DFT results

compound	space group	case	functional	remark	result	lab value
Ir3Si	Fm-3m	-	PBEsol	-	lowest Γ-point phonon frequency excluding acoustic modes (imaginary reported as negative) -98.29 cm⁻¹	-
NiPdGe2	P2_1/m	-1.2% [001] uniaxial strain	TASK	-	mean density of states in a window of roughly ±0.2 eV centred on E_F 0.301 states/eV per atom	-
Pb3Mg2S3Se2	Imm2	-	r2SCAN+D3(BJ)	-	conduction-band effective mass 0.30 m0	-
ZnPt2Cr	P4/mmm	-	SevenNet-l3i5 (machine-learned potential)	doubtful: it relaxed to a cell whose proportions differ from the given one's by over 8%	Hill-averaged shear modulus G_H 53.35 GPa; VRH Young's modulus 141.0 GPa; maximum phonon frequency at Γ (simulation cell) 276.8 cm⁻¹; Poisson's ratio from the Hill-averaged bulk and shear moduli 0.321; longitudinal wave speed c_L in a polycrystal 3.730 km s⁻¹; shear sound speed (polycrystalline) 1.914 km s⁻¹	-
FeTlCl6	R-3	up-up-down magnetic order	GAM	-	maximum site-projected spin moment 3.847 Bohr magnetons; total energy with respect to the ferromagnetically initialised state -12.10 meV per Fe atom	-
Ni7Mo	P-6m2	+1% biaxial strain parallel to (0001)	WC	-	mean density of states in a window of roughly ±0.2 eV centred on E_F 1.187 states/eV per atom	-
FeRbCs2F6	I4/m	FM ordering	LDA	-	magnetic moment per atom 0.50 Bohr magnetons per atom	-
TiAlMo5	Fmm2	at 1.5 GPa	r2SCAN	-	computed energy gap 0.00 eV	-
C10H6O6	C2/c	-	r2SCAN+D3(BJ)	-	computed lowest direct bandgap 2.553 eV	-
Ga3CoSc4	Pmm2	-	r2SCAN	-	computed energy gap 0.00 eV	-
orpiment (arsenious sulfide)	-	ε_biax = +2% in the (010) plane, all other strains zero	HSE06+D3(BJ)	-	computed lowest direct bandgap 3.067 eV	unstrained As2S3 (phase not stated): smallest direct gap = 2.8 eV (single crystal, absorption)
ordered AgIn0.5Ga0.5Se2	I-4	-	PBEsol	-	ΔH_f -0.30 eV atom⁻¹	-